DFT results

| Crystal | Symmetry | Case | Functional | Result |
|---|---|---|---|---|
| Ge$_{3}$SiC | Cm | - | PET-OMat-S (machine-learned potential) | bulk modulus 90 GPa |
| quaternary Heusler RuFeCoSi | - | (110)-oriented surface, film thickness 4.0 Å | MACE-MPA-0 (machine-learned potential) | surface energy 1.90 J/m² |
| MoSiC$_{2}$ | P6$_{3}$mc | (11-20)-oriented surface, film thickness 4.6 Å | DFT (PBEsol) | work function 4.75 eV |
| Ca$_{3}$CdC$_{4}$O$_{12}$ | P-1 | - | HSE06@PBE | calculated band gap 6.07 eV |